transition-state theory on HSE06-D3(BJ)//r²SCAN+rVV10 run on amorphous Si3N4 with 4.3 NH2 and 4.3 NH per nm², reaction N-H* + SiH3(NiPr2) → N-SiH3* + HNiPr2 (first ligand exchange), 1.16 nm² cell (remark: r2SCAN+rVV10 missed its lab check on barriers; its edge-sharing tetrahedra may be unusually reactive; one patch of a glass that a learned potential made) finished: log10 of the rate constant of crossing the barrier in s⁻¹ (from the adsorbed state, 100 °C) = -2.0, log10 of the rate constant of crossing the barrier in s⁻¹ (from the adsorbed state, 200 °C) = 1.1, log10 of the rate constant of crossing the barrier in s⁻¹ (from the adsorbed state, 300 °C) = 3.0, log10 of the rate constant of crossing the barrier in s⁻¹ (from the adsorbed state, 400 °C) = 4.4
transition-state theory on rev-vdW-DF2//r²SCAN+rVV10 run on amorphous SiO2 with 4.1 OH per nm², etch step (*O)3SiF + HF(g) → (*O)2SiF2 + *OH (HF breaking the Si-O back bond), at a site where one Si atom starts bonded to F at 1.58, O at 1.60, O at 1.61, O at 1.63 Å, 1.45 nm² cell (remark: r2SCAN+rVV10 missed its lab check on barriers; one patch of a glass that a learned potential made; one site of one small amorphous model; the reference surface relaxed to a lower form; the surface is metastable, as it has a lower form) finished: log10 of the rate constant of crossing the barrier in s⁻¹ (from the adsorbed state, 25 °C) = -8.4, log10 of the rate constant of crossing the barrier in s⁻¹ (from the adsorbed state, 250 °C) = 0.6, log10 of the rate constant of crossing the barrier in s⁻¹ (from the adsorbed state, 600 °C) = 5.5
transition-state theory on rev-vdW-DF2//r²SCAN+rVV10 run on otherwise H-passivated Ge(001)-2×1 surface, reaction BCl2* + H* → BCl* + HCl(g) (elimination from an adsorbed fragment; the group's Cl leaves with the other site's H, and its B atom bonds to that site) at the two atoms of one dimer (Ge-BCl2 and Ge-H), A = 2.56 nm² per surface cell (remark: not checked against measurements) finished: log10 of the rate constant of crossing the barrier in s⁻¹ (300 °C) = -5.4, log10 of the rate constant of crossing the barrier in s⁻¹ (400 °C) = -2.5, log10 of the rate constant of crossing the barrier in s⁻¹ (500 °C) = -0.4